Computed values

LDA+SOC predicts that Fr2NaH3 (space group I4/mmm) has an elastic constant C33 of 36.48 GPa, an elastic constant C44 of 10.70 GPa, a Poisson's ratio (Hill average) of 0.186, a longitudinal speed of sound in a polycrystal of 2.299 km/s, a transverse speed of sound in a polycrystal of 1.428 km/s and an elastic Debye temperature of 162.4 K. HSEsol gives Pd3Se2 (space group R32) an elastic constant C33 of 172.1 GPa, an elastic constant C44 of 43.21 GPa, a Poisson's ratio (Hill average) of 0.345, a longitudinal speed of sound in a polycrystal of 4.268 km/s, a transverse speed of sound in a polycrystal of 2.076 km/s and an elastic Debye temperature of 264.3 K. rVV10 gives PtPdTe3S (space group P3m1) an elastic constant C33 of 60.61 GPa, an elastic constant C44 of 20.64 GPa and a Poisson's ratio (Hill average) of 0.308. PBEsol gives Al5P4Sb (space group R3m) an elastic constant C33 of 151.6 GPa, an elastic constant C44 of 34.28 GPa, a Poisson's ratio (Hill average) of 0.288, a Vickers hardness (empirical estimate) of 5.699 GPa, a longitudinal speed of sound in a polycrystal of 6.641 km/s and a transverse speed of sound in a polycrystal of 3.623 km/s. PBEsol gives HfSe (space group P-6m2) an elastic constant C33 of 256.7 GPa, an elastic constant C44 of 140.3 GPa, a Poisson's ratio (Hill average) of 0.251, a longitudinal speed of sound in a polycrystal of 4.737 km/s, a transverse speed of sound in a polycrystal of 2.733 km/s and an elastic Debye temperature of 340.1 K. HISS predicts that La2AgIn3 (space group P3m1) has an elastic constant C33 of 83.27 GPa, an elastic constant C44 of 50.20 GPa, a Poisson's ratio (Hill average) of 0.221, a longitudinal speed of sound in a polycrystal of 3.960 km/s, a transverse speed of sound in a polycrystal of 2.369 km/s and an elastic Debye temperature of 257.6 K. HSE06+D3(BJ) gives TiMo3S4Te4 (space group P3m1) an elastic constant C33 of 82.79 GPa, an elastic constant C44 of 23.76 GPa and a Poisson's ratio (Hill average) of 0.247. PBEsol predicts that Ti2Ru3IrAl2 (space group P4/mmm) has an elastic constant C33 of 434.9 GPa, an elastic constant C44 of 98.92 GPa, a Poisson's ratio (Hill average) of 0.281, a longitudinal speed of sound in a polycrystal of 6.354 km/s, a transverse speed of sound in a polycrystal of 3.504 km/s and an elastic Debye temperature of 485.9 K. LDA predicts that AgIn2BiS2 (space group I-4m2) has an elastic constant C33 of 60.69 GPa, an elastic constant C44 of 10.75 GPa, a Poisson's ratio (Hill average) of 0.407, a longitudinal speed of sound in a polycrystal of 3.429 km/s, a transverse speed of sound in a polycrystal of 1.359 km/s and an elastic Debye temperature of 151.9 K. rVV10 predicts that Ge2Sc2Se5 (space group R3m) has an elastic constant C33 of 38.43 GPa, an elastic constant C44 of 11.68 GPa and a Poisson's ratio (Hill average) of 0.270. PBEsol predicts that Zr4PdHg (space group P4/mmm) has an elastic constant C33 of 131.3 GPa, an elastic constant C44 of 70.88 GPa, a Poisson's ratio (Hill average) of 0.354, a longitudinal speed of sound in a polycrystal of 4.412 km/s, a transverse speed of sound in a polycrystal of 2.099 km/s and an elastic Debye temperature of 256.6 K. PBEsol predicts that WMoRh6 (space group P-6m2) has an elastic constant C33 of 578.1 GPa, an elastic constant C44 of 137.8 GPa, a Poisson's ratio (Hill average) of 0.285, a longitudinal speed of sound in a polycrystal of 6.231 km/s, a transverse speed of sound in a polycrystal of 3.415 km/s and an elastic Debye temperature of 472.3 K.